## C4H18Cl6Hg3N2O2S2 [P-1], holes
r2SCAN + spin-orbit coupling results
remark: The holes are so heavy that they may hop rather than move in bands, which the calculation assumes
Seebeck coefficient at 300 K (doping 1e+18 per cm³): 708 μV/K
Seebeck coefficient at 300 K (doping 1e+19 per cm³): 510 μV/K
Seebeck coefficient at 300 K (doping 1e+20 per cm³): 312 μV/K
Seebeck coefficient at 300 K (doping 1e+21 per cm³): 110 μV/K